According to HSE06@PBE, a two-dimensional structure of Sb2SSeTe (R3m, #160) (3 layers) (remark: doubtful) has an E_vac − E_CBM of 4.30 eV. According to PBE, a two-dimensional structure of PtSnSe3S has an E_vac − E_CBM of 4.69 eV.